First-principles data

r²SCAN ΔSCF gives Sb on Ga's site in InGaZnO4 (space group P2/m) (Ga and Zn ordered in rows, charge 0, atom: Sb with 5 O at 2.02 to 2.26 Å, part of the defect) (remark: such values missed their lab check, which had only other elements) a core-level Sb 3d binding-energy shift (relative to Sb on Ga's site at charge +2) of -2.38 eV, an initial-state part of the Sb 3d shift (relative to Sb on Ga's site at charge +2) of -2.19 eV and a final-state (screening) part of the Sb 3d shift (relative to Sb on Ga's site at charge +2) of -0.19 eV.
r2SCAN predicts that an O atom (bonded to 2 Ga and 1 Zn; 3.79 Å from the defect) at interstitial H (charge -1; as a hydroxyl; nearest metals Ga at 2.3 Å, Ga at 2.4 Å, Ga at 2.6 Å, Zn at 2.7 Å and Ga at 3.1 Å) in amorphous Ga-Zn oxide (Ga:Zn = 5:1) (remark: such values missed their lab check; a learned potential made the glass; metals trap two of the electrons) has a quadrupole coupling C_Q of ¹⁷O of 3.56 MHz and a field-gradient asymmetry η of 0.45.